Q: What does r2SCAN ΔSCF on r2SCAN+rVV10 geometries give for a surface Ru atom (bonded to 9 Ru, and to N of the adsorbate; level with the adsorbate-free surface's top heavy atom; one of 2 alike) beside intact adsorbed N2H4 on bare Ru(0001) surface (θ = 0.99 nm⁻²)?
A: The Ru 3d5/2 BE (vs. EF, one-point calibration to experiment) is 279.82 eV, the Ru 3d5/2 chemical shift referenced to the substrate's own Ru 3d5/2 line is -0.17 eV, the Ru 3d5/2 core-level shift excluding final-state screening, relative to the same line of the substrate is -0.16 eV and the final-state contribution to the Ru 3d5/2 core-level shift relative to the substrate peak is -0.01 eV.